First-principles data

Within strained cells' stresses (r²SCAN), Zn2SiS4 in I-4 (temperature: 600, bands: hse06, carriers: holes, doping: 19) is found to have a longitudinal modulus used as AMSET input of 97 GPa.

Within Boltzmann equation in r²SCAN+rVV10, KSbO3 in R-3 is found to have an off-diagonal fraction κOD/κL at room temperature (BTE, r2SCAN) of 3.01 %, a κL anisotropy (max/min) at room temperature from the r²SCAN phonon BTE of 2.76, a lattice thermal conductivity along the least conductive direction at room temperature (BTE, r2SCAN) of 3.11 W/m-K, a mean relative phonon linewidth at room temperature (BTE, r2SCAN) of 1.55 %, a BTE-calculated mean phonon thermal conductivity κph at room temperature using the r²SCAN functional of 6.75 W/m-K and a direction-averaged lattice thermal conductivity κL for 20 nm grains at room temperature from dispersion-corrected r2SCAN of 2.72 W/m-K.

Within r²SCAN+rVV10, SnHgAg2Te4 in I-42m, #121 (remark: without scattering by electrons) is found to have a r2SCAN-BTE κl ∥ a at room temperature of 0.70 W/m-K, a lattice thermal conductivity along the b axis at room temperature (BTE, r2SCAN) of 0.70 W/m-K, a c-axis κ_lat at room temperature from first-principles Boltzmann transport (r²SCAN) of 0.67 W/m-K, an isotopically pure average lattice thermal conductivity at room temperature (r2SCAN, BTE) of 0.69 W/m-K and a largest eigenvalue of κ_lat (r2SCAN, phonon BTE, T = 300 K) of 0.70 W/m-K.

CuGdO2 in R-3m, #166 was studied in r2SCAN meta-GGA, where its maximum local moment m_max equals 6.86 μB, its saturation magnetisation μ_0M_s equals 0.00 T and its energy advantage of parallel spin alignment over the best alternative arrangement equals -4 meV per magnetic atom.

Within Boltzmann equation in r²SCAN, Suzuki phase CdNa6Cl8 is found to have a mean relative phonon linewidth at room temperature (BTE, r2SCAN) of 4.61 %.

IrGeAs in P21/c was studied in r2SCAN meta-GGA, where its blueshift of the highest-frequency Raman-active mode under 1% linear compression equals 12.3 cm⁻¹.

Within r²SCAN, from the optical spectrum, Cu6Li6Na in Immm, #71 is found to have a plasma frequency of the conduction electrons of 5.78 eV.

Within r2SCAN meta-GGA, Sc5Ge4 in Pnma is found to have a root-mean-square band velocity at EF of 2.63 10⁵ m/s, an ωp,a of 2.26 eV, a b-axis plasma frequency of 1.26 eV and a Drude plasma frequency for E ∥ c of 2.40 eV.

Within r2SCAN meta-GGA, Cr2FeSe4 in C2/m, #12 is found to have a calculated energy band gap of 0.44 eV.

WNiSrBaO6 in F-43m, #216 was studied in r²SCAN+U, where its atomic volume equals 12.8 Å³/atom.

MoPt2-type Pt2W was studied in r2SCAN meta-GGA, where its density equals 20.97 g/cc, its energy relative to the most stable decomposition products equals -76 meV per atom, its cohesion energy equals 6.78 eV atom⁻¹ and its electronic density of states at the Fermi level N(EF) equals 0.55 per eV per atom.

Ni4DyP2 in P42/mnm, #136 was studied in r2SCAN meta-GGA, where its ρ(300 K) for 8 nm × 8 nm wire (r2SCAN, SOC-corrected where applicable) equals 49.5 micro-ohm cm, its τ_Drude (300 K, r2SCAN, SOC-corrected where applicable) equals 14.2 fs, its electrical resistivity due to phonon scattering at 77 K in the Ziman approximation, using r2SCAN with any correction for spin-orbit interaction equals 5.96 micro-ohm cm, its plasma frequency (r2SCAN, with any SOC correction) equals 2.65 eV, its temperature coefficient of the phonon-limited resistivity at room temperature (r2SCAN, with any spin-orbit correction) equals 0.383 % per K and its resistivity along the most resistive direction divided by that along the least resistive (r²SCAN, any spin-orbit correction included) equals 1.59.

Within r2SCAN meta-GGA, ZnNa2GeO4 in Pc, #7 is found to have a r2SCAN-BTE κl ∥ a at room temperature of 6.38 W/m-K, a lattice thermal conductivity along the b axis at room temperature (BTE, r2SCAN) of 5.14 W/m-K, a c-axis κ_lat at room temperature from first-principles Boltzmann transport (r²SCAN) of 7.21 W/m-K, a phonon MFP at 50% of cumulative κL at room temperature from the Boltzmann transport equation with r2SCAN of 59.3 nm, an isotopically pure average lattice thermal conductivity at room temperature (r2SCAN, BTE) of 6.43 W/m-K and a r2SCAN BTE 4ph share of heat-carrying phonon scattering at room temperature of 10.1 %.

Within derived from AMSET without the carriers' screening of phonons (r²SCAN's bands fitted to HSE06's, with spin-orbit coupling), and from the phonons' Boltzmann equation (r²SCAN), MoRbSbO6 in Ima2, #46 is found to have an n-type zT_max at 600 K with κ_lat extrapolated from 300 K of 0.0484.

Al4V2O9 in P-3c1 was studied in r²SCAN+U, where its atomic volume equals 9.1 Å³/atom.

ZnPtGe in Pnma, #62 was studied in r2SCAN meta-GGA, where its rigidity modulus equals 39 GPa and its elastic modulus equals 107 GPa.

the Bi2InAu3 (100) surface in Cmcm, #63 was studied in r²SCAN+rVV10, where its work function equals 4.34 eV.

Within r²SCAN+rVV10, Zn3SeS2 in Cc, #9 is found to have a density of 4.62 g/cc, an energy relative to the most stable decomposition products of 6 meV per atom and a cohesion energy of 3.24 eV atom⁻¹.

Within Boltzmann equation in PBEsol, BaPb3Te4 in Cmmm (temperature: 300) is found to have a PBEsol-BTE average phonon linewidth normalized by frequency at room temperature of 11.16 %.

Ti3CaN4 in R-3m, #166 was studied in r²SCAN with the coupling to phonons, where its γ (r2SCAN) equals 6.82 mJ/(mol K²).

Experiment gives CuMg2 (Fddd) a formation enthalpy of -6.95 kcal/mol (298 K). Within r2SCAN meta-GGA, CuMg2 in Fddd, #70 is found to have an enthalpy of formation of -0.10 eV atom⁻¹.

AlZn2CuS4 in I-42m, #121 was studied in r²SCAN+rVV10, where its atomic volume equals 18.8 Å³/atom.

GaAuZnS3 in P1, #1 was studied in G0W0 with spin-orbit coupling, where its calculated energy band gap equals 2.59 eV.

Within r²SCAN+rVV10, for the best-conducting or the mean polarisation, Ti3PtN in R-3c (remark: above a zero of ε1 at 0.41 eV that is too damped to count) is found to have a first plasmon energy Ep (best-conducting or mean polarisation) of 13.78 eV.

Within Boltzmann equation in the hybrid HSE06, Sc2S3 in Fddd, #70 is found to have a proportion of lattice thermal conductivity due to interband phonon tunnelling at room temperature (Boltzmann transport, HSE06) of 7.21 %, a κL,max/κL,min at room temperature (HSE06, BTE) of 1.07, a κL along the lowest-κL direction (HSE06, 300 K) of 4.99 W/m-K, a HSE06 mean relative line width of the phonon modes at room temperature from the Peierls-Boltzmann equation of 1.24 % and an orientationally averaged κph at room temperature from the BTE with HSE06 force constants of 5.16 W/m-K.

Ta12Na3O31 in Pm, #6 was studied in r2SCAN meta-GGA, where its energy width ΔE of the transparent range above the lowest plasmon resonance equals 2.78 eV, its spectral bandwidth of optical hyperbolicity equals 0.53 eV, its CIELAB chroma C*ab equals 3, its lightness L* equals 46, its CIE a* equals 0.00 and its b* equals -3.

Within r2SCAN meta-GGA, the (111) surface of Zr4FePt in I422 is found to have a surface formation energy of 1.84 J m-2.

the HgAg2GeTeSe3 (101) surface in P1, #1 was studied in r2SCAN meta-GGA, where its surface formation energy equals 0.21 J m-2.

Within r2SCAN meta-GGA, 2H-CuYO2 is found to have a largest eigenvalue of κ_lat (r2SCAN, phonon BTE, T = 300 K) of 27.86 W/m-K and a κL(isotopically pure)/κL(natural) − 1 (r2SCAN, 300 K) of 1.67 %.

Within r2SCAN meta-GGA, RbLiTiF6 in P312 is found to have an atomic volume of 15.9 Å³/atom.

Within PET-MAD, Sc2O in I41/amd (temperature: 1600) is found to have a difference between the highest and lowest coefficients of linear thermal expansion along the lattice axes over 300–1600 K, from molecular dynamics with a universal machine-learning interatomic potential of 3.4 10⁻⁶/K.

Within r2SCAN meta-GGA, Sc5Ge3 in P63/mcm is found to have a λ⟨ω²⟩ (r2SCAN, with any SOC correction) of 122 meV² and an ω_log of 20.1 meV.